Ta(CH₂)(CH₃)(ads) → Ta(CH₃)(ads) + CH₂(ads) on ε-TaN(101̄1) (N termination) | rev-vdW-DF2 | d(Ta–C) at the transition state for the bond being cleaved 3.21 Å | abs(ν_imag) at the TS, rigid slab 97 cm⁻¹ | net atomic Bader charges summed over the adsorbate in the transition state -0.02 e | zero-point energy contribution to the forward activation barrier -0.04 eV